DFT results

| Compound | Space group | Method | Remark | ΔE_mix vs. P3m1 RhPCl2 and P3m1 RhPI2 [meV/atom] |
|---|---|---|---|---|
| Rh3P3I4Cl2 | Cm | LDA (VWN) | doubtful: it includes the strain energy of another functional's geometry | -2.573 |